Calculated properties

At the r²SCAN level, Br substituting for Te (next to 1 V and 2 Zr) in a sheet of ZrVTe4 (1 in 24) (remark: doubtful) shows a total spin moment ms of the cell of 9.445 μB.

According to r2SCAN+rVV10, a neutral magnesium vacancy in CaMg2S3 [Immm, no. 71] (30-atom cell) (remark: doubtful: the moment doesn't fit the electron count, so bands are partly filled on this k-mesh) has a total spin moment ms of the cell of 1.482 μB and a maximum spin magnetic moment on a single atom of 0.234 μB.

At the r²SCAN level, BiHfMg(100) [P4/nmm, no. 129] (10.8 Å film) shows a nearest-neighbor distance averaged over all atoms of 2.999 angstrom, a film thickness measured between the outermost atomic centers of 9.216 angstrom and a minimum distance between any two atoms of 2.965 angstrom.

According to r²SCAN, NiScTi [P-62m, no. 189] (remark: doubtful: it includes the strain energy of another functional's geometry) has an E_form of -0.33 eV atom⁻¹.

At the r²SCAN level, BaSr2Zn [C2/m, no. 12] shows a mean density of states in a window of roughly ±0.4 eV centred on EF of 0.967 states/eV per atom.

According to PBEsol+DMFT, a neutral scandium-on-gallium antisite defect in Co2GaSc3 [P4/mmm, no. 123] (24-atom cell) has a maximum long-time d-shell magnetic moment in the paramagnetic phase of 0.345 μB and a maximum instantaneous local moment of a d shell of 1.433 μB.

According to r²SCAN, Ga2SnSrZn [Imm2, no. 44] has an a-axis lattice constant of 4.481 angstrom, a cell length b of 4.583 angstrom and a c of 11.06 angstrom.

At the vdW-DF3-opt2 level, a free-standing 2D crystal of ordered MoS1.5Se0.5 [Pmc2_1, no. 26] (4 layers) (remark: doubtful) shows an EA of 5.59 eV.